Within r2SCAN+SOC, a neutral Rh vacancy (site 1 of 3) in La2HfRh4Ge3 in P-4m2 (30-atom cell, from the pure elements) (remark: doubtful: it includes the strain energy of another functional's geometry) is found to have an energy of formation of 2.07 eV.
Cu4NiZr in F-43m was studied in PET-OMat-S (machine-learned potential), where its GH equals 50.79 GPa, its polycrystalline Young's modulus (Hill) equals 135.9 GPa, its c11 equals 208.1 GPa, its c12 equals 106.3 GPa, its c44 equals 50.73 GPa and its Poisson's ratio (Voigt–Reuss–Hill average) equals 0.338.
Within r2SCAN, SrRu2O6 in P-31m is found to have an extinction coefficient at 589 nm of 0.089, a n at 193 nm of 2.566 and an extinction coefficient at 193 nm of 1.172.
Within PBEsol+DMFT, Sn substituting for As in BaLaNi2As2 in P-3m1 (1 in 8) is found to have a long-time d-shell moment in the paramagnet (maximum over sites) of 0.150 μB and a largest instantaneous d-shell magnetic moment of 0.981 μB.
V(Ta) (q = 0) in NiV3Ta2 in R-3m (simulation box of 24 atoms) was studied in HSE06, where its electronic density of states near the Fermi level (within about 0.4 eV) equals 0.755 states/eV per atom.
the CuNi2Co (11-20) surface in R-3m (4.9 Å thick) was studied in HSE06 (remark: doubtful: the run may have ended in a false, metastable or unconverged electronic or spin state), where its electronic density of states near the Fermi level (within about 0.2 eV) equals 0.276 states/eV per atom, its spin polarization near the Fermi level equals 20.56 % and its largest local spin magnetic moment μ_spin equals 2.280 μB.
Within PBEsol, the (10-10) surface of CeSn in P63/mmc (3.8 Å film) is found to have a surface energy of 0.82 J/m^2.
Within r2SCAN, the AgLiC2 (11-20) surface in P-6m2 (3.8 Å thick) is found to have an average nearest-neighbor distance ⟨dNN⟩ of 1.667 Å, a height difference between the highest and lowest nuclei in the film of 2.500 Å and a minimum atomic pair distance r_min of 1.242 Å.
Within r2SCAN+D3(BJ), the (100) surface of Nb3W4Mo4 in C2/m (14.3 Å film) is found to have an E_vac − EF of 4.32 eV.
Within r2SCAN+SOC, the IrMoZrHf (110) surface in F-43m (6.9 Å thick) is found to have a calculated energy band gap of 0.00 eV.
Within r2SCAN, GaInAs2 in P-4m2 is found to have a lattice constant a of 4.154 Å and a cell length c of 11.84 Å.
Within MACE-MPA-0 (machine-learned potential), Ta2HfGe2 in P4/mbm is found to have a mean atomic volume of 17.2 Å³/atom.
C(B) (q = 0) in LaB2C in R-3m (simulation box of 48 atoms) was studied in r2SCAN, where its electronic density of states near the Fermi level (within about 0.4 eV) equals 0.268 states/eV per atom.
WPd6Ga in P4/mmm was studied in r2SCAN, where its mean atomic volume equals 14.8 Å³/atom.
Within BEEF-vdW, Zr(Ta) in Co9MoWTa in R3m (1 of 4 replaced) is found to have a substitution energy E_sub of 0.18 eV.
F(O) (4-fold site) in güggenite (Cu2MgO3) (1 of 24 replaced) was studied in r2SCAN-L (remark: doubtful: it includes the strain energy of another functional's geometry), where its substitution energy E_sub equals -0.66 eV.